Calculated properties

Compound	Case	Functional	Work function [eV]
tantalum molybdenum telluride TaMoTe$_{4}$	2D slab, +2% biaxial strain in its plane	r2SCAN+rVV10	5.15